First-principles data

1. GaAs [F-43m], copper on the gallium sublattice at the Ga-core Lomer dislocation, Burgers vector 1/2⟨110⟩, line along ⟨110⟩, glide plane (001), core structure: 5/7 ring, one defect per 16.0 Å of line: HSE06 on r2SCAN geometries (remark: not checked against measurements; the crystal between the cell's cores is strongly sheared) transition level above the bulk valence band (0/-1, in the bulk) 0.12 eV, transition level above the bulk valence band (-1/-2, in the bulk) 0.49 eV
2. atomic H adsorbed on Al-terminated Al3Ti(110) precovered with 11.4 C per nm², 1.4 nm² cell: r2SCAN+rVV10//rev-vdW-DF2 (remark: the same calculation in rev-vdW-DF2 missed its lab check on clean surfaces; the surface itself rearranges; may include a further rebuilding of the surface) formation energy (against H2(g)) -0.80 eV, change in adsorption energy from the clean surface (positive if weaker) -0.61 eV
3. orthorhombic (Pca2_1) HfO<sub>2</sub>(111) ferroelectric capacitor with Ru(0001) electrodes at zero bias, 6 cation planes thick, hcp Ru strained to fit the film, abrupt single-domain model, polarization counted from cubic fluorite, with 1/2 O removed and 1/2 F added for each outermost cation at its top interface, polarized toward the top interface: TASK on r2SCAN+rVV10 geometries (remark: not checked against measurements) out-of-plane electric field in the film (negative if it opposes the polarization) 1.0 MV/cm
4. surface-hydroxylated m-HfO<sub>2</sub>(-111) (2.3 OH_t and 2.3 OH_br per nm²), C atom (in C9H16HfN2; bonded to 2 H, N and Hf) of the adsorbed product of the step O-Hf(C5H5)(NMe2)2* + O → O-Hf(C5H5)(NMe2)(NMeCH2)* + OH (earlier: HfCp(NMe2)3 binds at O-H and loses NMe2 as HNMe2), coverage 0.76 per nm²: PBEsol ΔSCF on r2SCAN+rVV10 geometries (remark: not checked against measurements; the product may have lower forms) core-level C 1s binding-energy shift (relative to C bonded to 3 H and N in gaseous HfCp(NMe2)3) -1.24 eV
5. wurtzite GaN [P63mc], B on Ga's site next to Ca on Ga's site, in its lowest form at each charge: HSE06 hybrid DFT (remark: not checked against measurements) transition level above the valence band top at a hydrostatic volume change of -1.5% (0/-1) 1.044 eV, transition level above the valence band top at a hydrostatic volume change of +1.5% (0/-1) 1.148 eV, transition level above the valence band top at +2% biaxial strain in the (001) plane (0/-1) 1.032 eV, transition level above the valence band top at -1% strain under uniaxial stress along [100] in the most favourable orientation (0/-1) 1.039 eV, transition level above the valence band top at +1% strain under uniaxial stress along [100] in the most favourable orientation (0/-1) 1.075 eV
6. hydroxylated alpha-phase Al<sub>2</sub>O<sub>3</sub> (0001) with 15.3 × 10¹⁴ bridging OH groups per cm², C atom (in a molecule with no bond to the surface; bonded to 3 H and O) of intact adsorbed Hf(MeCp)2Me(OMe), coverage 0.73 per nm²: PBEsol ΔSCF on r2SCAN+rVV10 geometries (remark: not checked against measurements) core-level C 1s binding-energy shift (relative to C bonded to 3 H and O in gaseous Hf(MeCp)2Me(OMe)) -1.17 eV
7. α-cristobalite SiO<sub>2</sub>(101) surface with 4.9 single silanols/nm², etch step (*CH2)SiF(CH3)2 + HF(g) + NH3(g) → *CH3 + NH3(g) + SiF2(CH3)2(g) (HF breaking the last Si-C back bond, with NH3 as the proton's relay), 1.63 nm² cell: r2SCAN+rVV10 length of the new C-H bond in the product 1.09 Å
8. InGaZnO4 (R3m) with La on 11.1% of the In sites (1.4×10²¹ cm⁻³), crystal with Ga and Zn in separate layers, periodic array of neutral dopants, at the undoped r2SCAN lattice, no spin-orbit coupling: r2SCAN meta-GGA (remark: not checked against measurements) number of free carriers per dopant in the host's bands 0.00
9. GaF3(01-12) at its fivefold site, reaction Ga* + 3 F* + pyridine(g) → Ga vacancy + GaF3(py)(g) (py = pyridine) at a top Ga atom (originally bonded to 5 F), 2.01 nm² cell: HSE06-D3(BJ)//r2SCAN+rVV10 (remark: not checked against measurements) overall reaction energy per atom removed 2.46 eV
10. a-InGaZnO (In:Ga:Zn = 2:1:3), O atom (bonded to 1 In, 1 Ga and 2 Zn; 3.19 Å from the defect) at an O vacancy holding one H (charge +1; as H on metal; the missing O was bonded to 2 In and 1 Ga; nearest metals In at 2.1 Å, In at 2.3 Å, Ga at 2.7 Å, Zn at 3.0 Å and Ga at 3.2 Å): r2SCAN meta-GGA (remark: not checked against measurements; a learned potential made the glass; includes a lasting rearrangement of the glass; without the cell's charged background, about 0.2 eV higher per unit of positive charge; with the core hole its sign may differ) initial-state O 1s binding-energy shift (relative to its element's mean in the defect-free film) 0.19 eV, initial-state O 1s binding-energy shift (relative to the same atom without the defect) 0.11 eV
11. am-Ga<sub>2</sub>O<sub>3</sub>, O atom (neighbours Ga at 1.84 Å (which has 4 O), Ga at 1.90 Å (5 O), Ga at 2.01 Å (5 O)), defect-free, quenched sample 7, 1 eV broadening, energy scale calibrated to ZnO's measured peak: r2SCAN with a full core hole (remark: not checked against measurements; a learned potential made the glass) peak cross-section of the O K-edge absorption (1st of 4 peaks) 1.06 Mb, peak cross-section of the O K-edge absorption (2nd of 4 peaks) 0.76 Mb, peak cross-section of the O K-edge absorption (3rd of 4 peaks) 0.92 Mb, peak cross-section of the O K-edge absorption (4th of 4 peaks) 0.49 Mb
12. 1L-SnSe<sub>2</sub> on polar 1L-Ga<sub>2</sub>Se<sub>3</sub> (α-In<sub>2</sub>Se<sub>3</sub> type), 1×1 on 1×1 cells, the polar layer strained to fit, the polar layer's dipole towards SnSe2, which lies on its fourfold side: r2SCAN+rVV10 (remark: not checked against measurements; rough, as the gap is nearly or fully closed) electrostatic potential step (vacuum above minus below) 1.163 V